Calculated properties

- magnesium manganese telluride MgMn₃Te₄ (space group P-4m2, #115), T/K = 300: r2SCAN+rVV10 a-axis phonon thermal conductivity κph 7.7 W m⁻¹ K⁻¹, b-axis lattice thermal conductivity 7.7 W m⁻¹ K⁻¹, κL,c 8.6 W m⁻¹ K⁻¹
- calcium aluminum nitride Ca₃AlN₃ (space group P2₁/c, #14), electrons: r2SCAN + spin-orbit coupling Seebeck coefficient α for a doping density of 1e+18/cm³ at 300 K -392 uV/K, Seebeck coefficient α for a doping density of 1e+19/cm³ at 300 K -211 uV/K, Seebeck coefficient α for a doping density of 1e+20/cm³ at 300 K -132 uV/K, Seebeck coefficient α for a doping density of 1e+21/cm³ at 300 K -93 uV/K
- barium scandium aluminum selenide Ba₂ScAlSe₅ (space group Cmc2₁, #36): r2SCAN+rVV10 and r2SCAN highest transverse thin-film piezoelectric coefficient e31,f 0.40 C/m², max. energy harvesting FoM 1.4 GPa
- silver gold sulfide AgAuS₄ (space group P2/c, #13): DFT (r2SCAN) one-dimensional rms displacement of Ag atoms at 298 K 0.153 angstrom, one-dimensional rms displacement of Au atoms at 298 K 0.100 angstrom, one-dimensional rms displacement of S atoms at 298 K 0.112 angstrom